| Crystal | System | Functional | Remark | Result | experiment |
|---|---|---|---|---|---|
| MnP-type PtGe (100) | 11.4 Å film | r2SCAN | doubtful: it includes the strain energy of another functional's geometry | surface energy σ 1.36 J/m² | - |
| NaCl-type SnSe | - | PBE | - | lattice parameter along the a axis 6.057 Å; ρ 5.908 g/cm^3; mean NN distance 3.029 Å; shortest interatomic distance 3.029 Å | a = 6.02 Å (halite, 298 K); SnSe (Pnma): density = 6.13 g/cm³ |